DFT results

LiCu in #123 was studied in PET-OMAD-S (machine-learned potential) (remark: doubtful: the cell and its end members may not have kept one structure), where its ΔE<sub>mix</sub> vs. Fm-3m Li and Fm-3m Cu equals 33.70 meV per atom.

LiCu<sub>3</sub> in #221 was studied in AM05 (remark: doubtful: it includes the strain energy of another functional's geometry), where its ΔE<sub>mix</sub> vs. Fm-3m Li and Fm-3m Cu equals 14.38 meV per atom.